DFT results

compound, symmetry, case, method, remark, result
"bare Si0.5Ge0.5(100), with buckled dimers (p(2×2))", -, "methylsilane adsorbed, 1.22 nm² cell, gas at 10 Pa", transition-state theory on HSE06-D3(BJ)//r2SCAN+rVV10, not checked against measurements; one random arrangement of the alloy, "log10 of the equilibrium fractional coverage of the molecular (non-dissociated) precursor state at 250 °C, ignoring its reactions -4.9"
"tricarbonyl(1,3-cyclohexadiene)ruthenium adsorbed on amorphous Si3N4 with 4.3 NH2 and 4.3 NH per nm²", -, "adsorbed without dissociation, 0.86/nm²", r2SCAN+rVV10, "one small patch, and a learned potential made the glass; the surface is metastable, as it has a lower form", shortest adsorbate-surface Ru(ads)···H(surf) contact (non-bonded) 3.12 Å
gas-phase reaction Zr(NEt2)(OMe)3 → Zr(NEt2)(OMe)2 + OMe, -, -, a collision-limit estimate on ωB97M-V//PBE0-D3(BJ), not checked against measurements, upper-limit estimate of log10(k∞ / s⁻¹) at T = 200 °C -32.2; upper-limit estimate of log10(k∞ / s⁻¹) at T = 300 °C -23.2; upper-limit estimate of log10(k∞ / s⁻¹) at T = 400 °C -16.8
amorphous In-Zn oxide (In:Zn = 1:1), -, "Zn atom (with a share of the trapped electrons; neighbours O at 1.96, 2.07 and 2.09 Å; nearest metal In at 2.61 Å; 3.09 Å from the defect) at interstitial H (charge -1; as a hydroxyl; nearest metals In at 2.7 Å, In at 2.7 Å, In at 2.9 Å, In at 3.1 Å and Zn at 3.1 Å)", HSE06 on r2SCAN geometries, "such values missed their lab check; a learned potential made the glass; it may ionize in a larger cell; metals trap two of the electrons, and in HSE06 such forms are almost never as stable as charge +1; includes a lasting rearrangement of the glass", C_Q(⁶⁷Zn) -16.6 MHz; asymmetry parameter of the nuclear quadrupole interaction 0.78
gas-phase reaction CH3C(O)OH + Si(OCH3)(OSiH3)3 → CH3OH + Si(OSiH3)3(OC(O)(CH3)), -, second reactant: a molecular model of a methoxy group; surface modeled: silica, r2SCAN-D4//ωB97X-D3(BJ), not checked against measurements, enthalpy of reaction at 298 K 4.7 kJ/mol
Mg5Ga2, Ibam, "r2SCAN structure, axes c < a < b", r2SCAN + spin-orbit coupling + Boltzmann transport with a constant mean free path, the same calculation in r2SCAN missed its lab check; the mean Hall coefficient's sign depends on the scattering that is assumed, "ordinary RH (B ∥ a, B → 0, 295 K) -0.685 ×10⁻¹⁰ m³/C; ordinary Hall coefficient for B ∥ b and ωcτ ≪ 1 at 295 K (RH < 0 for electrons) -0.807 ×10⁻¹⁰ m³/C; normal Hall coefficient at 295 K in a weak magnetic field parallel to c (negative for n-type conduction) 0.873 ×10⁻¹⁰ m³/C; orientationally averaged weak-field ordinary Hall coefficient at 295 K -0.206 ×10⁻¹⁰ m³/C"
cubic SrTiO3, Pm-3m, interstitial Co, DD-RSH-CAM, -, nearest-neighbor Co-O distance (charge state +5) 1.79 Å; nearest-neighbor Co-O distance (charge state +3) 1.79 Å; nearest-neighbor Co-O distance (charge state +2) 1.92 Å; nearest-neighbor Co-O distance (charge state +1) 1.97 Å
amorphous Al₂O₃ with 7.2 OH/nm², -, "reaction [C8H17S]* + MoO2Cl2 → Cl* + [C8H17S]MoO2Cl at a full inhibitor layer of 1-octanethiol (bound by OctSH + OH* → C8H17S* + H2O; 4.5 per nm²), less one molecule per cell,, 1.11 nm² supercell, gas pressure 10 Pa", transition-state theory on optB88-vdW//r2SCAN+rVV10, "not checked against measurements; from a constrained structure, not a true saddle; one patch of a glass that a learned potential made; the slab has a lower form; the true top may be higher; with estimated vibrations", "log10 of the site-normalised net rate (s⁻¹) at 250 °C, parallel reactions not considered -2.8; log10 of the site-normalised net rate (s⁻¹) at 400 °C, parallel reactions not considered -0.8; log10 of the site-normalised net rate (s⁻¹) at 550 °C, parallel reactions not considered 0.4"